Calculated properties

Within r2SCAN+SOC, Zr$_2$Ta$_3$Ir(10$\bar{1}$0) [P6$_3$/mmc] (d$_{slab}$ = 4.8 Å) is found to have a vacuum work function of 3.81 eV.

Ta$_2$Cu$_3$Ga [P2/m] was studied in optB86b-vdW, where its N(E) within ~0.4 eV of E$_F$ equals 0.749 states/eV per atom.

Within SevenNet-0 (machine-learned potential), a neutral Pt$_{Te}$ center (site 1 of 2) in Pt$_5$Se$_6$Te$_4$ [P$\bar{1}$] (30-atom simulation cell, with respect to the elemental phases) (remark: doubtful: it includes the strain energy of another functional's geometry) is found to have a defect formation enthalpy ΔH$_f$ of 1.59 eV.

MnFeS$_3$(010) [P2$_1$/m] (d$_{slab}$ = 6.5 Å) was studied in DFT-HSE06 (remark: doubtful), where its vacuum work function equals 5.64 eV.

Within DFT-r2SCAN, the (110) surface of IrCu8 [I4/mmm] (10.8 Å film) is found to have a calculated energy gap of 0.00 eV.

Within TM, W$_2$O$_3$Br$_4$ [C2/m] (remark: doubtful: it includes the strain energy of another functional's geometry) is found to have a formation energy per atom of -1.31 eV per atom.

A Hg$_{In}$ center in Nb$_3$In [P4/mmm] (1 out of 8) was studied in DFT-PBEsol, where its N(E) within ~0.4 eV of E$_F$ equals 0.659 states/eV per atom.

Within DFT-r2SCAN, Al$_8$C$_3$N$_4$ [R$\bar{3}$m] is found to have a N(E) within ~0.4 eV of E$_F$ of 0.083 states/eV per atom.

Within DFT-PBEsol, Sc$_4$NiCu$_3$(110) [P4/mmm] (d$_{slab}$ = 11.2 Å) is found to have a vacuum work function of 3.54 eV.

Within mBEEF, a Se$_{Bi}$ center in K$_4$Na$_2$AsBi [P$\bar{6}$m2] (1 out of 4) (remark: doubtful: the moment doesn't fit the electron count, so bands are partly filled on this k-mesh) is found to have a total spin moment per cell of 0.500 μB and a largest single-site spin moment (m$_{max}$) of 0.012 μB.

Within MACE-MPA-0 (machine-learned potential), a neutral Zn vacancy in Sc4AgCu2Zn [R-3m] (32-atom cell, from the pure elements) is found to have a defect formation enthalpy ΔH$_f$ of 1.45 eV.

Within HISS, a neutral Sn vacancy in Zr5AlSn3 [P63/mcm] (36-atom cell) is found to have a N(E) within ~0.4 eV of E$_F$ of 0.559 states/eV per atom.

Within DFT-PBEsol, CaCu$_3$SiGe$_3$O$_{12}$ [R$\bar{3}$] (remark: doubtful) is found to have an electron effective mass of 4.62 m0.

Within DD-PBE0, an Al$_{W}$ center (site 2 of 2) in monoclinic WO$_3$ [P2$_1$/c] (1 out of 8) (remark: doubtful) is found to have a calculated max. energy gap near E$_F$ of 1.748 eV. As measured, undoped WO3 (P21/c) has a band gap of 2.7 eV (indirect).

A two-dimensional (2D) nanosheet of In$_3$GaSe$_3$S [Pm] (1 monolayer) was studied in r2SCAN+D4, where its electron effective mass equals 0.20 m0.

Al5GaP5As [P1] was studied in SCAN+rVV10, where its calculated energy gap equals 1.76 eV.